{"formula": "a-Al2O3 on a-InGaZnO4", "case": "added S atom (bonded to 3 O at 1.48 to 1.54 Å and 1 In at 2.57 Å; 0.9 Å into the amorphous InGaZnO4 from the interface) at an O vacancy with added S (charge +6; 0.9 Å into the amorphous InGaZnO4 from the interface) in a stack", "xc": "HSE06", "remark": "one small model of the interface; includes a wider rearrangement of the stack; an unsure alignment; atoms move off their sites", "intrinsic-atomic-orbital (IAO) charge of S (ground state) [e]": 1.86}